DFT results

Calculations on Tl2TcF6 (P-3m1) with PBE yield a μ_0M (PBE) of 0.00 T.
With PBE, we obtain for L10 FeNi a μ_0M (PBE) of 1.69 T.